Calculated properties

Calculations on the gas-phase reaction AlCl2(NHEt) → AlCl2(NH2) + C2H4 with transition-state theory on CCSD(T)//PBE0-D3(BJ) (remark: not checked against measurements) yield a log10 of the high-pressure rate constant in s⁻¹ (200 °C) of -22.2, a log10 of the high-pressure rate constant in s⁻¹ (300 °C) of -15.9 and a log10 of the high-pressure rate constant in s⁻¹ (400 °C) of -11.5. Calculations on a Zn atom (bonded to 4 O; 2.73 Å from the defect) at an O vacancy (charge 0; the missing O was bonded to 3 In and 1 Zn; nearest metals In at 2.0 Å, In at 2.0 Å, In at 2.7 Å, Zn at 2.7 Å and Zn at 2.9 Å) in amorphous In-Zn oxide (In:Zn = 1:3) with r2SCAN meta-GGA (remark: such values missed their lab check; a learned potential made the glass; it may ionize in a larger cell; the sign means little, as η is near 1) yield a quadrupole coupling C_Q of ⁶⁷Zn of -24.1 MHz and a field-gradient asymmetry η of 0.98. Calculations on the gas-phase dissociative electron attachment e⁻ + CH2=CF → CH2C⁻ + F (parent molecule: 1-fluorovinyl radical) with CCSD(T)//ωB97X-D3(BJ) (remark: not checked against measurements) yield a thermochemical threshold energy at 0 K of 3.35 eV. With DD-RSH-CAM + a hydrogenic model with r²SCAN's band mass, we obtain for Ga-site Sn (Sn_Ga) in GaN (remark: this method missed its lab check) a transition level above valence band (+1/0) of 3.61 eV and a transition level below conduction band (+1/0) of 0.03 eV. Calculations on wurtzite-type AlN with boron substituted on 4.17% of the cation sites ((0001) growth plane, +2% biaxial strain, disorder represented by a single quasi-random Al46B2N48 supercell) with r²SCAN+rVV10 yield a mean Bader charge of Al of 2.50 e, a mean Bader charge of B of 2.17 e and a mean Bader charge of N of -2.48 e. With HSE06 (relaxed in HSE06), we obtain for Cl on O's site in amorphous In-Ga oxide (In:Ga = 1:5) (at an O site originally bonded to Ga at 1.85 Å, Ga at 1.86 Å, In at 2.18 Å, Fermi level at the conduction band minimum, against ½Cl2 and ½O2) (remark: a learned potential made the glass; not checked against measurements; one site in one model; includes a lasting rearrangement of the glass) a formation energy (charge -1) of 3.45 eV. Calculations on gaseous AlMe3(PMe3) (name: trimethyl(trimethylphosphine)aluminium) with ωB97M-V//ωB97X-D3(BJ) yield a C 2p share of the orbital emptied by vertical ionization of 76 %, a Al 3p share of the orbital emptied by vertical ionization of 9 %, a H 1s share of the orbital emptied by vertical ionization of 6 %, a C 2s share of the orbital emptied by vertical ionization of 5 % and a root-mean-square radius of the orbital emptied by vertical ionization of 2.0 Å. Calculations on the reaction Al(CH3CH(CH2)CH3)3(g) + Ni(EtCp)2(g) → NiAl(s) + 2 cyclo[C(CHCH3)CHCHCHCH](g) + 3 CH3C(CH2)CH3(g) + 5/2 H2(g) with optB88-vdW//rev-vdW-DF2 (remark: this method missed its lab check, putting depositions too far uphill) yield an electronic reaction energy of 2.29 eV, a reaction free energy with each gas at 1 bar (200 °C) of -2.28 eV, a reaction free energy with each gas at 1 bar (300 °C) of -3.08 eV and a reaction free energy with each gas at 1 bar (400 °C) of -3.88 eV. With LAK + Landauer transport, we obtain for the MnP-type NiSi (110) twin boundary with Al in place of Si (number of solute atoms per unit GB area = 1.47 nm⁻²) (remark: the same calculation in r2SCAN missed its lab check on pure metals' clean boundaries; may not be converged) a specific resistance added to the clean boundary's of 0.020 fΩ m², a specific resistance of 1.20 fΩ m², a mean electron reflection probability of 41.9 % and a Landauer conductance per area of 0.3481 ×10¹⁵ S/m². With r²SCAN on HSE06 geometries, we obtain for Pd on Si's site in diamond cubic Si in Fd-3m (charge +1, spin 1/2, about C3v symmetry, nucleus: Si with 4 Si at 2.35 to 2.36 Å, 5.85 Å from the atom with the most spin, mean of 3 alike) a net spin on the atom (in its Voronoi cell) of 0.013 electrons. Calculations on one CO molecule in Si30C10O55H30 model of organosilicate glass (SiCOH) with a methyl-to-silicon ratio of 1:3 (at the bottleneck of one simulation cell, in a ring of 12 Si and 12 O, centered 1.68 Å from the nearest atom of the unperturbed glass, shortest contact O–H 2.33 Å) with rev-vdW-DF2 on r²SCAN+rVV10 geometries (remark: not checked against measurements; the glass is a bond-switching model) yield a barrier to permeation (highest point of the easiest path through the glass, relative to the free gas) of 0.35 eV and a barrier to diffusion (highest point of the easiest path through the glass, relative to the lowest site) of 0.57 eV. With r2SCAN meta-GGA, we obtain for O-deficient, Ni-doped monoclinic HfO2 (P21/c), 6.25% of cation sites holding Ni and 3.12% of O sites empty for charge neutrality (zero stress, one Hf30Ni2O62 special quasirandom structure (SQS)) (remark: not checked against measurements) a mean optical permittivity of 4.51. Calculations on fluorine displaced off-center from the tantalum lattice site in TaSi2 in P6_222, hexagonal with DFT (PBEsol) (remark: not checked against measurements) yield a formation energy relative to that of F's most stable site (extreme Ta-rich limit, where a native defect costs no energy) of 3.45 eV, a formation energy relative to that of F's most stable site (extreme Si-rich limit, where a native defect costs no energy) of 0.00 eV and a formation energy relative to that of F's most stable site (chemical potentials midway between their two extremes) of 0.33 eV. Calculations on gaseous InH2Et (name: ethyldihydridoindium) with binary-encounter-Bethe (BEB) theory on Hartree-Fock orbitals with an ωB97M-V threshold (remark: not checked against measurements) yield a total electron-impact ionization cross section at 70 eV of 10.6 Å², a total electron-impact ionization cross section at 100 eV of 10.3 Å², a total electron-impact ionization cross section at 200 eV of 8.24 Å², a total electron-impact ionization cross section at 500 eV of 4.94 Å² and a total electron-impact ionization cross section at 1000 eV of 3.04 Å². Calculations on a recoiling Si atom in SiGe in F-43m (bonded to 4 Ge, 144-atom cell at 0 K, kicked about 3° off [110], 38° from pointing at a bonded neighbour, on a line that passes 0.2 Å from the Si atom 3.9 Å ahead, one trajectory after a recoil of 20.6 eV) with r2SCAN meta-GGA (remark: not checked against measurements) yield an energy stored in the relaxed damage of 6.88 eV. With B2GP-PLYP-D3(BJ)//ωB97X-D3(BJ), we obtain for gaseous ZnBrI (name: bromoiodozinc) a vertical ionization energy of 9.95 eV. Calculations on an O atom (neighbours Zn at 1.93 Å (which has 4 O), In at 2.18 Å (5 O), In at 2.21 Å (6 O), In at 2.30 Å (5 O)) in amorphous In-Zn oxide (In:Zn = 1:1) (defect-free, quenched sample 1, 1 eV broadening, energy scale calibrated to ZnO's measured peak) with r²SCAN with half a core hole (remark: not checked against measurements; a learned potential made the glass) yield a peak cross-section of the O K-edge absorption (1st of 4 peaks) of 1.31 Mb, a peak cross-section of the O K-edge absorption (2nd of 4 peaks) of 1.04 Mb, a peak cross-section of the O K-edge absorption (3rd of 4 peaks) of 0.73 Mb and a peak cross-section of the O K-edge absorption (4th of 4 peaks) of 0.59 Mb. Calculations on a vacant Sr site (Va_Sr) in tetragonal SrTiO3 in I4/mcm, tetragonal (charge -1, spin 1/2, about C1 symmetry, nucleus: Ti with 6 O at 1.85 to 2.08 Å, 2.08 Å from the atom with the most spin, mean of 2 alike) with r²SCAN on HSE06 geometries (remark: this charge is never the stable one; some of the distortion may be the host's own; in a test radical the isotropic part was over 25% off the all-electron value) yield an isotropic ⁴⁷Ti hyperfine coupling a of 4.34 MHz and an axial ⁴⁷Ti hyperfine coupling b (A∥ = a + 2b) of -0.18 MHz. With r²SCAN+SOC, we obtain for parkerite-type Pd3Bi2Se2 (crystal structure from r²SCAN, lattice constants ordered c < b < a) a mean Fermi velocity of 4.93 ×10⁵ m/s. With r²SCAN+rVV10, we obtain for the reaction Si-C + NH3 → Si-NH2 + H-C of one molecule with one Si-C bond in H-containing amorphous SiBCN (8 at.% H, simulated as Si28B24N54C8H10) (attack on Si bonded to 2 N and 2 C, cleaving one typical 1.81 Å bond to C that carries 2 B and 2 Si, at 81°, 104° and 132° to that bond) (remark: not checked against measurements; the glass is a bond-switching model; this glass's gap and easiest reactions may be those of defects) an energy of the molecule beside the bond before it reacts (relative to the free gas and the empty glass) of -0.73 eV. With r²SCAN+rVV10, we obtain for antipolar ZrO2 (orthorhombic, Pbca, No. 61) with site occupancies of 6.25% Gd (cation) and 3.12% F (anion) (zero stress, one Zr30Gd2O62F2 special quasirandom structure (SQS)) (remark: not checked against measurements) an energy relative to the polar Pca21 phase of -10.8 meV per formula unit. Calculations on Co4SnSb12 in Im-3, cubic (cell and coordinates from the r²SCAN meta-GGA) with r2SCAN meta-GGA yield a ballistic conductance per area (across the (001) plane) of 0.256 ×10¹⁵ S/m², a ballistic conductance per area (across the (110) plane) of 0.279 ×10¹⁵ S/m² and a ballistic conductance per area (across the (111) plane) of 0.288 ×10¹⁵ S/m². Calculations on Si-substituted Pca2₁ ZrO2, 6.25% of cation sites (Zr30Si2O64 SQS (one configuration), (111) film, in-plane strain 0% biaxial, single domain, long axis labelled 1, polarization axis labelled 3 with its sense taken from the fluorite parent) with DFT-LDA (remark: not checked against measurements) yield a piezoelectric constant d33,f of a clamped film (along its normal) of -2.13 pm/V. Calculations on the gas-phase dissociation HfCp2(OH)2⁺ → HfCp2(OH) + OH⁺ with ωB97M-V//ωB97X-D3(BJ) (remark: not checked against measurements) yield a dissociation energy at 0 K of 10.05 eV.